Simulation summary

At the DFT-PBEsol level, Y2Ru2Zn (Immm, No. 71) shows an E_form of -0.3 eV/atom.
According to DFT-PBEsol, MoP (P-6m2, No. 187) (+1.5% equibiaxial strain in (0001), other strain components zero) has a basal-plane resistivity scaling figure of merit (ρ_0λ) of 12.66 10⁻¹⁶ Ω m², a bulk resistivity × MFP, c direction of 9.128 10⁻¹⁶ Ω m², a strain energy per atom of 9.611 meV per atom and a mean biaxial stress (tension positive) of 6.975 GPa.
At the AM05 level, NbCu (P2/m) shows a V/N of 15 Å³ per atom.
At the HISS level, Rb4IBr3F4 (Amm2) shows a conduction-band effective mass of 1.07 m_0.
At the PET-MAD-S 1.6 (machine-learned potential) level, Zn3Te2Cl2 (I213) shows an E_form of -0.8 eV/atom.
At the DFT (LDA) level, Ti2Ge (I4/mcm, No. 140) shows a V/N of 15 Å³ per atom.
At the rVV10 level, SeF4 (P21) shows a unit-cell parameter b of 5.310 angstrom, a crystallographic density D_x of 3.264 g/cc, a mean nearest-neighbour distance of 1.812 angstrom, a β (conventional cell) of 91.94 deg, a shortest Se–X distance (X in the first shell) of 1.744 angstrom and a largest Se–ligand distance in the first coordination shell of 1.916 angstrom.
At the WC level, Au3Cd (Pm-3m, No. 221) shows a theoretical bandgap of 0.0 eV.
At the DFT (LDA) level, CuNbF6 (Fm-3m, No. 225) (remark: without LO-TO splitting) shows a maximum zone-center phonon frequency (no LO-TO splitting) of 662 cm⁻¹.
According to SevenNet-l3i5 (machine-learned potential), TlSeO3F (P21/m, No. 11) has a V/N of 17 Å³ per atom.
According to DFT (r2SCAN), CdGa2O4 (P-42m, No. 111) (under biaxial strain of +2.4% in the (001) plane) has an out-of-plane strain normal to (001) of -2.350 %.
At the DFT-PBEsol level, ZrPt2O6 (P-31m, No. 162) (remark: doubtful: two programs disagree under PBEsol) shows a harmonic mean of the directional hole effective masses of 2.107 m_0.
At the DFT (r2SCAN) level, CsGeF3 (R3c, No. 161) (remark: without LO-TO splitting) shows a maximum zone-center phonon frequency (no LO-TO splitting) of 557 cm⁻¹.
According to DFT-PBEsol, Sc2InN3 (Pmmm, No. 47) has an E_form of -1.3 eV/atom.
According to DFT (r2SCAN), HfPdZn2 (F-43m, No. 216) has a V/N of 16 Å³ per atom.
According to DFT (LDA), FeAl (Pm-3m) has a net magnetic moment μ of 0.3 μB/atom.
At the WC level, MgHg5S3Se3 (P3m1) shows an E_form of -0.4 eV/atom.
According to r²SCAN+SOC, TaNb2Mo5 (I4/mmm) has a theoretical bandgap of 0.0 eV.
According to optB86b-vdW, Ba2IrNiO6 (Fm-3m, No. 225) has a net magnetic moment μ of 0.5 μB/atom.
According to DFT (r2SCAN), MgHg2Te3 (P3m1, No. 156) has a V/N of 35 Å³ per atom.
At the PBEsol+DMFT level, Mo2O3 (R-3c, No. 167) (ε_[11-20] = +0.5%, uniaxial) shows a largest lasting magnetic moment of any d shell in the paramagnetic regime of 0.000 μ_B, a maximum equal-time d-shell moment of 1.627 μ_B and a m*/m_band of 1.140.
According to WC, Pt2Ag (P-3m1, No. 164) has an average DOS within approximately ±0.2 eV of the Fermi level of 1.046 states/eV per atom and a Fermi velocity averaged over the Fermi surface of 4.413 10⁵ m/s.
At the AM05 level, PtPd (I41/amd, No. 141) shows a V/N of 15 Å³ per atom.
According to DFT-PBEsol, Y2Mn2CoCuGe4 (C222, No. 21) has an average DOS within approximately ±0.2 eV of the Fermi level of 0.787 states/eV per atom, a Hill shear modulus of 56.77 GPa, a polycrystalline Young's modulus (Hill) of 143.9 GPa, a maximum local spin moment of 2.767 μ_B, a ν_VRH of 0.267 and an aggregate compressional wave velocity V_P of 4.992 km/s.